First-principles data

[HSE06 (relaxed in HSE06)] interstitial H in amorphous InGaZnO4 of low density (5.53 g/cm³) (remark: a learned potential made the glass; not checked against measurements): σ over sites of the lowest single-hop barrier, proton hopping to another O, charge +1 = 0.30 eV
[HSE06] H_O in a-GaZnO (Ga:Zn = 1:2) (remark: a learned potential made the glass; not checked against measurements): σ of the lowest single-hop energy barrier over sites, metal-bound H → hydroxyl, charge +1 = 0.23 eV, σ of the lowest single-hop Em over sites (H transfer from metal to metal, charge +1) = 0.72 eV
[DD-PBE0] H_O in a-GaZnO (Ga:Zn = 5:1) (remark: a learned potential made the glass; not checked against measurements): σ of the lowest single-hop energy barrier over sites, metal-bound H → hydroxyl, charge +1 = 0.27 eV, σ of the lowest single-hop Em over sites (H transfer from metal to metal, charge +1) = 0.54 eV